First-principles data

Within r2SCAN on HSE06 geometries, Mg on Si's site next to Mg on Si's site in 4H-SiC in P63mc (4H polytype, charge -1, spin 3/2, on the hexagonal site of Si and the quasi-cubic site of Si, about C1 symmetry, nucleus: Mg with 4 C at 2.05 to 2.17 Å, part of the defect, 2.07 Å from the atom with the most spin) is found to have a net spin on the atom (in its Voronoi cell) of 0.088 electrons.